At the HSE level, a (010)-oriented N6 Sc1 Zr5 surface (C2/m) (film thickness 9.6 Å) shows an electron work function of 2.4 eV.
According to HSE, a (101̄0)-oriented In5 Pt1 Y3 surface (P6̄2m) (film thickness 6.4 Å) has an electron work function of 3.8 eV.
At the vdW-DF2 level, a slab cut parallel to the (100) plane of In1 Pd2 Sn1 Sr1 (with a thickness of about 9 Å, orientation given in the ordered crystal's own axes) shows an electron work function of 4.1 eV.
According to mBEEF, the (0001) surface of Sc3S2 (R-3c) (11.7 Å film) has an electron work function of 4.2 eV.
According to r²SCAN+rVV10, a (112̄0)-oriented Al2 Co1 Ti1 surface (R3̄m) (film thickness 5.5 Å) has an electron work function of 3.9 eV.
At the r²SCAN level, a (100)-oriented Al1 La1 Zn3 surface (I4mm) (film thickness 4.3 Å) shows an electron work function of 3.8 eV.
According to r²SCAN, P substituting for S (site 1 of 3) in a sheet of In2Ga2S3Te3 (1 in 6) (remark: doubtful) has an electron work function of 5.9 eV.
At the GGA-PBEsol level, a (110)-oriented P1 Ru1 Sb1 surface (Pmn2₁) (film thickness 10.6 Å) shows an electron work function of 4.7 eV.